When the TS for the homogeneous vapor-phase exchange of ligands that converts GeH4 and SiH3N(CH3)2 into GeH3N(CH3)2 and SiH4 (singlet reaction channel) is calculated with ωB97X-D3(BJ), the Ge-H distance (breaking bond) is 1.83 Å, the Ge-H Mayer bond order (breaking bond) is 0.44, the Si-N distance (breaking bond) is 1.86 Å, the Si-N Mayer bond order (breaking bond) is 0.74, the Ge-N distance (forming bond) is 2.03 Å and the Ge-N Mayer bond order (forming bond) is 0.57.

We ran ωB97X-D3(BJ) on gaseous GeH2(CF3)⁺ (singlet, cation of: dihydrido(trifluoromethyl)germanium) and found that its Ge-H distance (center to ligand) is 1.520 Å, its Ge-C distance is 2.015 Å, its C-Ge-H angle is 119 degrees and its H-Ge-H angle is 122 degrees.

We ran B3LYP-D4/C-PCM on the first transition state in the aqueous cleavage of the Ge-H bond of Ge(SiH3)(OH)2-H (a cluster model of SiGe) by OH⁻ (3 further explicit waters, etchant at 1 mol/L, associative path; at this point: Ge-O forms and H transfer) and found that its Ge-H distance (bond to the leaving group) is 1.538 Å, its magnitude of the imaginary frequency is 768 cm-1, its Ge-O distance (forming bond) is 2.853 Å and its angle between the forming bond and the bond to the leaving group is 76 degrees.

We ran B3LYP-D4/C-PCM on the intermediate in the aqueous cleavage of the Ge-H bond of Ge(SiH3)(OH)2-H (a cluster model of SiGe) by water (3 further explicit waters, in pure water, associative path; at this point: adduct) and found that its Ge-H distance (bond to the leaving group) is 1.541 Å.

We ran B3LYP-D4/C-PCM on the second transition state in the aqueous cleavage of the Ge-H bond of GeF3-H by HF2⁻ (3 further explicit waters, etchant at 1 mol/L, associative path; at this point: Ge-F forms and H transfer) and found that its Ge-H distance (bond to the leaving group) is 1.520 Å, its magnitude of the imaginary frequency is 76 cm-1, its Ge-F distance (forming bond) is 2.615 Å and its angle between the forming bond and the bond to the leaving group is 72 degrees.

When the transition state of the gas-phase abstraction GeH4 + CH3 → GeH3 + CH4 (doublet path) is calculated with ωB97X-D3(BJ), the Ge-H distance (breaking bond) is 1.62 Å, the Ge-H Mayer bond order (breaking bond) is 0.77, the C-H distance (forming bond) is 1.68 Å and the C-H Mayer bond order (forming bond) is 0.23.

When gas-phase silyl group transfer between GeH4 and SiH4 producing GeH3SiH3 and H2 is calculated with ωB97X-D3(BJ), the Ge-H distance (reacting bond in the first reactant) is 1.53 Å, the Ge-H Mayer bond order (reacting bond in the first reactant) is 0.96, the Hirshfeld charge on the Ge in the first reactant is 0.24 e, the H-Si distance (reacting bond in the second reactant) is 1.48 Å and the H-Si Mayer bond order (reacting bond in the second reactant) is 0.96.

We ran ωB97X-D3(BJ) on gaseous GeHF2⁺ (singlet, cation of: difluorogermyl radical) and found that its Ge-H distance is 1.512 Å, its Ge-F distance (center to ligand) is 1.661 Å, its F-Ge-F angle is 113 degrees and its F-Ge-H angle is 124 degrees.

When the intermediate in the aqueous cleavage of the Ge-H bond of GeH2(GeH3)-H (a cluster model of germanium) by OH⁻ (3 further explicit waters, etchant at 1 mol/L, direct path with no adduct; at this point: with the bond broken and a new group on the center) is calculated with B3LYP-D4/C-PCM, the Ge-H distance (bond to the leaving group) is 3.563 Å, the Ge-O distance (new bond) is 1.826 Å and the angle between the new bond and the bond to the leaving group is 40 degrees.